First-principles data

formula & space group & theory & elastic stiffness constant C$_{44}$ [GPa] & elastic stiffness constant C$_{55}$ [GPa] & elastic stiffness constant C$_{66}$ [GPa] \\
\hline
Ti$_6$TaZn$_5$ & Immm & r²SCAN & 92.1 & 11.6 & 85.2 \\